First-principles data

crystal  system  method  remark  result
low-density non-crystalline InGaZnO₄ (mass density 5.24 g/cm³)  O atom (neighbours Ga at 1.87 Å (which has 4 O), Zn at 1.89 Å (3 O), Zn at 2.06 Å (4 O), Zn at 2.12 Å (4 O); 3.26 Å from the defect) at an O vacancy (charge +2; the missing O was bonded to 2 Ga and 2 Zn; nearest metals Zn at 1.8 Å, Zn at 2.5 Å, Ga at 2.5 Å, Ga at 2.6 Å and Zn at 3.5 Å)  DFT (r2SCAN)  such values missed their lab check; a learned potential made the glass; includes a lasting rearrangement of the glass; the sign means little, as η is near 1  ¹⁷O NMR quadrupolar coupling parameter C_Q 2.67 MHz; quadrupole asymmetry parameter η 0.83
amorphous In-Ga-Zn oxide (In:Ga:Zn = 1:4:1)  O atom (bonded to 1 In and 2 Ga at 1.83 to 2.25 Å), defect-free, quenched sample 1  HSE06 on r2SCAN geometries  such values missed their lab check; a learned potential made the glass  ¹⁷O NMR quadrupolar coupling parameter C_Q 5.49 MHz
amorphous InGaZnO_x (In/Ga/Zn molar ratio 3/1/2)  O atom (bonded to 2 In and 1 Zn; to 3 In and 1 Zn without the defect; 2.50 Å from the defect) at an O vacancy (charge +2; the missing O was bonded to 2 In and 1 Ga; nearest metals In at 2.3 Å, In at 2.4 Å, Ga at 2.6 Å, Zn at 3.4 Å and Ga at 3.5 Å)  LAK on r2SCAN geometries  such values missed their lab check; a learned potential made the glass  ¹⁷O NMR quadrupolar coupling parameter C_Q 4.59 MHz
amorphous InGaZnO_x (In/Ga/Zn molar ratio 2/1/2)  O atom (bonded to 2 In and 2 Zn; to 2 In and 1 Zn without the defect; 2.94 Å from the defect) at an O vacancy holding two H (charge +2; as one H on metal and a hydroxyl; the missing O was bonded to 1 In, 1 Ga and 2 Zn; nearest metals Zn at 1.8 Å, Zn at 2.0 Å, Ga at 2.2 Å, In at 2.9 Å and Zn at 3.3 Å)  DFT (r2SCAN)  such values missed their lab check; a learned potential made the glass  ¹⁷O NMR quadrupolar coupling parameter C_Q 3.15 MHz; quadrupole asymmetry parameter η 0.52
amorphous In-Ga-Zn oxide (In:Ga:Zn = 2:2:1)  O atom (bonded to 1 In and 2 Ga at 1.80 to 2.17 Å) (the higher in coupling of 2 such), defect-free, quenched sample 3  r2SCAN with semicore states  such values missed their lab check; a learned potential made the glass  ¹⁷O NMR quadrupolar coupling parameter C_Q 5.06 MHz
amorphous In-Ga-Zn oxide (In:Ga:Zn = 2:3:1)  O atom (bonded to 1 In and 2 Ga; 2.86 Å from the defect) at an O vacancy holding one H (charge -1; as H on metal; the missing O was bonded to 2 In, 1 Ga and 1 Zn; nearest metals In at 1.5 Å, In at 1.8 Å, In at 2.6 Å, In at 2.8 Å and Ga at 3.4 Å)  LAK on r2SCAN geometries  such values missed their lab check; a learned potential made the glass; metals trap two of the electrons, and in HSE06 such forms are almost never as stable as charge +1  ¹⁷O NMR quadrupolar coupling parameter C_Q 4.24 MHz
In₂O₃ with an amorphous structure  O atom (bonded to 3 In; 3.83 Å from the defect) (the higher in coupling of 2 such) at an O vacancy (charge +2; the missing O was bonded to 3 In; nearest metals In at 2.4 Å, In at 2.6 Å, In at 2.8 Å, In at 3.8 Å and In at 3.9 Å)  LAK on r2SCAN geometries  such values missed their lab check; a learned potential made the glass  ¹⁷O NMR quadrupolar coupling parameter C_Q 5.01 MHz
amorphous InGaZnO_x (In/Ga/Zn molar ratio 1/2/1)  O atom (bonded to 3 In and 1 Ga; 2.85 Å from the defect) at an O vacancy (charge +2; the missing O was bonded to 1 In, 2 Ga and 1 Zn; nearest metals Ga at 2.4 Å, Zn at 2.5 Å, In at 2.5 Å, Ga at 2.8 Å and Ga at 3.6 Å)  DFT (r2SCAN)  such values missed their lab check; a learned potential made the glass  ¹⁷O NMR quadrupolar coupling parameter C_Q -2.94 MHz; quadrupole asymmetry parameter η 0.65